First-principles data

Formula	Space group	experimental value	Theory	Remark	net spin moment [μB/atom]
ErCu4Be	R3m	-	DFT-r2SCAN	4f moments left out	0.00
cubic Fe3Ni2N (iron nickel nitride)	No. 213	-	DFT-r2SCAN	-	1.57
CuHgAuSnTe3S	Cm	-	r²SCAN+rVV10	-	0.00
rhombohedral Rh3Te8 (rhodium telluride)	No. 148	-	DFT-r2SCAN	-	0.00
tetragonal intermetallic Fe3Rh	No. 123	Fe0.75Rh0.25 (alloy): saturation moment per atom 2.39 μB (0 K)	DFT-r2SCAN	-	2.41
half-Heusler PtSbYb	-	-	r²SCAN+rVV10	the magnetic order is undecided	0.00
B1 FNa	-	-	DFT-r2SCAN	-	0.00
monoclinic Pb2WO5 (lead tungsten oxide)	No. 12	-	r²SCAN+U	-	0.00
tetragonal ScTiAs (scandium titanium arsenide)	No. 139	-	DFT-r2SCAN	-	0.00
orthorhombic ZrVP (zirconium vanadium phosphide)	No. 62	-	DFT-r2SCAN	-	0.00
monoclinic Tl2SnSe4 (thallium tin selenide)	No. 14	-	DFT-r2SCAN	-	0.00
monoclinic Ca5ZnO6 (calcium zinc oxide)	No. 5	-	r²SCAN+rVV10	-	0.00
triclinic RuGa15Bi8P8 (ruthenium gallium bismuth phosphide)	No. 1	-	HSEsol	-	0.00
cubic Ta3Cr3N (tantalum chromium nitride)	No. 227	-	DFT-PBEsol	-	0.00
monoclinic SSiTe	No. 14	-	DFT-HSE06	-	0.00
Ag16BiAl15Se8S24	P1	-	r²SCANh	-	0.00